Simulation summary

Calculations on Al-terminated D513 Cu2Al3(0001) with a flat, clean surface (slab cut with (Cu) as the second layer, 0.95 Å beneath the top one, primitive surface mesh) with r²SCAN (remark: not checked against measurements) yield a proportion of electrons scattered into another band on reflection of 0.05.
With r²SCAN, we obtain for Si-terminated C11b-MoSi₂(112) surface, atomically flat and clean (slab cut with (Si) as the second layer, 0.67 Å beneath the top one, primitive surface mesh) (remark: not checked against measurements) a proportion of electrons scattered into another band on reflection of 0.04.
With r²SCAN, we obtain for Si-terminated A15 Mo3Si(111) with a flat, clean surface ((1×1) surface cell) (remark: not checked against measurements) a proportion of electrons scattered into another band on reflection of 0.67.
Calculations on Al-terminated CsCl-type RuAl(100) with a flat, clean surface (primitive surface cell) with r²SCAN (remark: not checked against measurements) yield a proportion of electrons scattered into another band on reflection of 0.02.
With r²SCAN, we obtain for Al-terminated D023 Al3Zr(001) with a flat, clean surface (cut with its top layer 2.14 Å above the next (Al/Zr) layer, primitive surface cell) (remark: not checked against measurements) a proportion of electrons scattered into another band on reflection of 0.00.
With r²SCAN, we obtain for Al/Zr-terminated L12 Zr3Al(100) with a flat, clean surface ((1×1) surface cell) (remark: not checked against measurements) a proportion of electrons scattered into another band on reflection of 0.00.
Calculations on Si-terminated MnP-type IrSi(100) with a flat, clean surface (cut with its top layer 1.00 Å above the next (Ir) layer, primitive surface cell) with r²SCAN (remark: not checked against measurements) yield a proportion of electrons scattered into another band on reflection of 0.17.
With r²SCAN, we obtain for L10 TiAl(111) with a flat, clean surface ((1×1) surface cell) (remark: not checked against measurements) a proportion of electrons scattered into another band on reflection of 0.03.